DFT results

* CsIrO₂ (space group R3̄m): SevenNet-l3i5 (machine-learned potential) (remark: without LO-TO splitting) ω_max(Γ) 494 cm-1
* In₃Sn₂ (space group P3̄m1): r2SCAN meta-GGA (remark: without LO-TO splitting) ω_max(Γ) 122 cm-1
* ScHf4Ti (space group Amm2): DFT (PBEsol) (remark: without LO-TO splitting) ω_max(Γ) 228 cm-1
* ScInS₂ (space group R3̄m): HSE06 hybrid DFT (remark: without LO-TO splitting) ω_max(Γ) 321 cm-1
* In₅GaP₂Bi₄ (space group C2), cell parameters taken from In₅GaAs₂Bi₄: r2SCAN meta-GGA (remark: without LO-TO splitting) ω_max(Γ) 284 cm-1
* CdHg3Se2Te2 (space group Cmm2): DFT (PBEsol) (remark: without LO-TO splitting) ω_max(Γ) 172 cm-1
* Al₂Se₅ (space group I4/m), under biaxial strain of +0.5% in the (001) plane: r2SCAN meta-GGA (remark: without LO-TO splitting) ω_max(Γ) 416 cm-1
* SrLaAu2P2 (space group P-3m1), -3.6% uniaxial strain along [11-20]: PET-OMAD-S (machine-learned potential) (remark: without LO-TO splitting) ω_max(Γ) 281 cm-1
* Ti₆HfNb₂In₃ (space group Cmmm): DFT (PBEsol) (remark: without LO-TO splitting) ω_max(Γ) 245 cm-1
* In₂Ga₂P₃Bi (space group Cmm2): PET-OMAD-S (machine-learned potential) (remark: without LO-TO splitting) ω_max(Γ) 308 cm-1
* Mg2V2O7 (space group C2/m): DFT (PBEsol) (remark: without LO-TO splitting) ω_max(Γ) 911 cm-1
* Sc₂Cd (space group P6₃/mmc): HSE06 hybrid DFT (remark: without LO-TO splitting) ω_max(Γ) 268 cm-1
* PtPd2In3 (space group P4/mmm): DFT (PBEsol) (remark: without LO-TO splitting) ω_max(Γ) 161 cm-1
* SbInSe₂ (space group R3̄m): PET-OMAD-S (machine-learned potential) (remark: without LO-TO splitting) ω_max(Γ) 158 cm-1
* NiAs-type PtSn (space group P6₃/mmc): SG4 (remark: without LO-TO splitting) ω_max(Γ) 194 cm-1
* CsLi₂P (space group Pmmn): DFT (PBEsol) (remark: without LO-TO splitting) ω_max(Γ) 471 cm-1